DFT results

AsCdP(100) (I2<sub>1</sub>2<sub>1</sub>2<sub>1</sub>, no. 24); r2SCAN+rVV10; surface energy 0.75 J/m2
CsO<sub>8</sub>SmW<sub>2</sub> (C2/c, no. 15); r2SCAN+rVV10; energy of formation -2.80 eV/atom
GeLu<sub>3</sub>S<sub>2</sub> (Immm, no. 71); r2SCAN, for the best-conducting or the mean polarisation (remark: above a zero of ε1 at 1.39 eV that is too damped to count); energy of the lowest plasmon for the best-conducting or the mean polarisation 18.17 eV
Ir<sub>2</sub>Sn<sub>2</sub>Zn (P-4c2, no. 116); DFT (r2SCAN); theoretical band gap 0.00 eV
Ca<sub>2</sub>S<sub>5</sub>Sc<sub>4</sub>Si (P2/m, no. 10); r2SCAN, for the best-conducting or the mean polarisation (remark: above a zero of ε1 at 1.37 eV that is too damped to count); energy of the lowest plasmon for the best-conducting or the mean polarisation 17.73 eV
Cu<sub>12</sub>Pd<sub>3</sub>Si<sub>4</sub> (I-43d, no. 220); DFT (r2SCAN); theoretical band gap 0.00 eV
ruthenarsenite (AsRu); DFT (r2SCAN); density 9.60 g/cm³; energy above competing phases 32 meV/atom; cohesive energy 4.89 eV/atom; states at Fermi level 0.17 per eV per atom
CoNi<sub>4</sub>V<sub>2</sub> (C2/m, no. 12); r2SCAN, with independent particles; film's extinction coefficient k at 365 nm 4.03; film's refractive index n at 365 nm 2.21